First-principles data

* cubic ordered Mg₀.₇₅Cd₀.₂₅ (Pm-3m, #221): N12-SX calculated band gap 0.00 eV